First-principles data

When a free-standing (110) film of 3 cation layers cut from rock salt (Fm-3m) ZnO (bare) is calculated with r2SCAN+rVV10 (remark: not checked against measurements; it may have no barrier to the lower form; only metastable), the in-plane surface stress τ in the direction of the 3.01 Å cell vector (positive in tension) is -1.57 N/m, the diagonal component of the surface stress tensor perpendicular to the 3.01 Å lattice vector (tension taken as positive) is 8.15 N/m and the abs. shear surface stress (along the 3.01 Å cell axis) is 0.02 N/m.